We ran HSE06 hybrid DFT on Mo7N8Ti [P-6m2] and found that its ΔEf is -0.54 eV per atom.
We ran r2SCAN meta-GGA on Ti3Cu2O [P4132] and found that its ΔEf is -1.03 eV per atom.
We ran r2SCAN meta-GGA on the Ga_{Cu} defect in β-CuPd (6.25% Ga) and found that its a-axis lattice constant is 2.983 angstrom, its average bond length at the dopant site (8 nearest neighbors) is 2.561 angstrom and its relative change in mean atomic volume is 0.299 %.
When Co3Ru [P-6m2] is calculated with optPBE-vdW, the electronic density of states near the Fermi level (within about 0.2 eV) is 1.054 states/eV per atom, the mean Fermi velocity ⟨vF⟩ is 3.332 10⁵ m/s, the spin polarization ratio near the Fermi energy is -20.16 % and the largest atomic spin magnetic moment is 1.591 μ_B.
When the Ag_{Sb} defect in chalcostibite copper antimony disulfide (1 in 8) is calculated with PET-OMAD-S (machine-learned potential), the energy of substitution is 1.09 eV.
We ran LDA+SOC on a (111) film of In3Yb (about 8 Å thick) and found that its work function is 3.97 eV.
We ran GGA-PBEsol on Pt2RuSc3(110) [P4/mmm] (9.3 Å film) and found that its surface formation energy is 1.69 J m-2.
We ran TM on Nb2Mn3Ir [P63/mmc] and found that its calculated gap between the highest occupied and lowest unoccupied levels is 0.000 eV.